Calculated properties

| Formula | Space group | System | Functional | Remark | ²⁹Si isotropic hyperfine coupling constant [MHz] | Axial component b of the ²⁹Si hyperfine tensor (A∥ = a + 2b) [MHz] |
|---|---|---|---|---|---|---|
| α-quartz silicon dioxide | No. 154 | carbon replacing silicon neighboring gallium replacing silicon, charge 0, spin 1/2, about C1 symmetry, nucleus: Si with 4 O at 1.61 to 1.62 Å, 3.52 Å from the atom with the most spin | PBEsol on HSE06 geometries | the isotropic part lacks core polarization | 2.81 | -0.53 |
| 4H-SiC | P63mc | F on C's site, 4H polytype, charge 0, spin 1/2, on the quasi-cubic site of C, about Cs symmetry, nucleus: Si with 4 C at 1.88 to 1.89 Å, 4.93 Å from the atom with the most spin, mean of 2 alike | PBEsol on HSE06 geometries | the isotropic part lacks core polarization | -24.0 | -1.10 |